Calculated properties

Within r2SCAN+rVV10, the (110) face of Cs2SnTe4Zn (space group C2/c, monoclinic) is found to have a surface energy of 0.29 J/m2. CuGaGeTe4 (space group I-4, tetragonal) was studied in HSE06, where its calculated bandgap equals 1.04 eV. Within Boltzmann equation in r2SCAN, GeO4Si (space group Cmmm, orthorhombic) (temperature: 300) is found to have an isotropic average of the lattice thermal conductivity tensor at 300 K (Boltzmann transport, r2SCAN meta-GGA) of 52.64 W/m-K, a lattice thermal conductivity along the least conductive direction at 300 K (r2SCAN) of 40.9 W/m-K, a lattice thermal conductivity anisotropy ratio κ_max/κ_min at 300 K (BTE, r2SCAN) of 1.68, an average phonon linewidth-to-frequency ratio at 300 K from the Boltzmann transport equation with r2SCAN of 0.70 % and a fraction of the phonon thermal conductivity carried by interband tunneling at 300 K (r2SCAN BTE) of 0.70 %. Within AMSET without the carriers' screening of phonons (r2SCAN's bands fitted to HSE06's, with spin-orbit coupling), cinnabar-type HgSe (space group P3121, trigonal) (temperature: 600, bands: hse06, carriers: electrons, doping: 19) is found to have an AMSET-predicted Seebeck coefficient α at 600 K for 10¹⁹ cm⁻³ electron doping of -298 μV K⁻¹, a peak n-type thermoelectric power factor S²σ at 600 K from AMSET of 6.9 μW/(cm K²), a maximum n-type power factor along the best axis at 600 K (AMSET) of 8.2 μW/(cm K²), an AMSET peak σS² along the most favourable axis divided by σS² along the least favourable axis at equal n-type doping and 600 K of 1.3 and a ZT at optimal n-type doping (T = 600 K, assumed κL) of 0.29. Within HSE06, GaLa2O6Sc (space group P21/c, monoclinic) is found to have an average volume per atom of 12.5 Å3/atom. Within r2SCAN+U, NO20TaW5 (space group Cmm2, orthorhombic) is found to have a ρ_calc of 6.47 g/cm³ and an energy above the lowest-energy combination of other phases of 29 meV/atom. Within r2SCAN+U, O4VW (space group Pnc2, orthorhombic) is found to have a largest local moment of 1.59 μB, a μ_0M_s of 0.54 T and an energetic preference for ferromagnetism over the lowest-lying alternative ordering of 12 meV per magnetic atom. PSi (space group P63/mmc, hexagonal) was studied in r2SCAN+rVV10, where its magnetic moment equals 0.00 Bohr magnetons per atom.